DFT results

Calculations on YMo₂Al₄B [I4/mmm] with r2SCAN yield a crystal density of 5.04 g cm⁻³, a cohesion energy of 4.54 eV/atom and an electronic DOS g(EF) of 0.598 per eV per atom. With r2SCAN, we obtain for CaCo2MnO6 [Cm] a crystal density of 4.53 g cm⁻³, an E_compound − E_competing phases of 19 meV per atom and a cohesion energy of 5.17 eV/atom. With r2SCAN+rVV10, we obtain for LiMgSn [F4̄3m] a crystal density of 3.39 g cm⁻³, an E_compound − E_competing phases of 263 meV per atom, a cohesion energy of 2.37 eV/atom and an electronic DOS g(EF) of 0.46 per eV per atom. With r2SCAN+rVV10, we obtain for ordered CdTe₀.₂₅Se₀.₇₅ [P4̄3m] a crystal density of 5.65 g cm⁻³, an E_compound − E_competing phases of 11 meV per atom and a cohesion energy of 2.64 eV/atom. Calculations on CaZr3S6 [C2/m] with r2SCAN+rVV10 yield a crystal density of 3.71 g cm⁻³, an E_compound − E_competing phases of 6 meV per atom, a cohesion energy of 5.84 eV/atom and an electronic DOS g(EF) of 0.38 per eV per atom. With r2SCAN, we obtain for L10 PdZn [P4/mmm] a crystal density of 10.22 g cm⁻³, an E_compound − E_competing phases of -69 meV per atom, a cohesion energy of 3.37 eV/atom and an electronic DOS g(EF) of 0.20 per eV per atom. Calculations on KBa2Sb2O7 [I4/mmm] with r2SCAN yield a crystal density of 6.02 g cm⁻³, an E_compound − E_competing phases of 78 meV per atom, a cohesion energy of 4.63 eV/atom and an electronic DOS g(EF) of 0.09 per eV per atom. Calculations on Nd2Zn6Ge3 [P-62m] with r2SCAN yield a crystal density of 7.31 g cm⁻³, an E_compound − E_competing phases of -17 meV per atom and an electronic DOS g(EF) of 0.12 per eV per atom. Calculations on Sb₂Te₂S [R3m] with r2SCAN+rVV10 yield a crystal density of 5.94 g cm⁻³, an E_compound − E_competing phases of 53 meV per atom and a cohesion energy of 2.87 eV/atom. Calculations on CdZnAsP [P2₁2₁2₁] with r2SCAN yield a crystal density of 5.77 g cm⁻³, an E_compound − E_competing phases of 87 meV per atom and a cohesion energy of 2.36 eV/atom. With r2SCAN, we obtain for BaNi3P7 [R3m] a crystal density of 4.20 g cm⁻³, an E_compound − E_competing phases of 301 meV per atom, a cohesion energy of 3.92 eV/atom and an electronic DOS g(EF) of 0.41 per eV per atom. In experiments on ZrSiO4 (I41/a), the density is 5.19 g/cm³ (scheelite type). With r2SCAN, we obtain for reidite (zirconium silicate) a crystal density of 5.17 g cm⁻³ and an E_compound − E_competing phases of 71 meV per atom. With r2SCAN+rVV10, we obtain for La₂BiTe₃ [P4̄m2] a crystal density of 7.47 g cm⁻³, an E_compound − E_competing phases of 18 meV per atom, a cohesion energy of 4.61 eV/atom and an electronic DOS g(EF) of 0.16 per eV per atom. With r2SCAN, we obtain for Rb₂LiHgF₆ [Fm3̄m] a crystal density of 5.39 g cm⁻³, an E_compound − E_competing phases of 5 meV per atom, a cohesion energy of 3.25 eV/atom and an electronic DOS g(EF) of 0.41 per eV per atom. Calculations on BeAl4 [I4/m] with r2SCAN yield a crystal density of 2.66 g cm⁻³, an E_compound − E_competing phases of 123 meV per atom, a cohesion energy of 3.52 eV/atom and an electronic DOS g(EF) of 0.35 per eV per atom. Measurements on Ga2Te5 (tetragonal, I4/m) find a density of 5.85 g/cm³ (single crystal, directly measured density). Calculations on Ga₂Te₅ (digallium pentatelluride) [Cmc2₁] with r2SCAN+rVV10 yield a crystal density of 5.70 g cm⁻³, an E_compound − E_competing phases of 8 meV per atom and a cohesion energy of 2.93 eV/atom.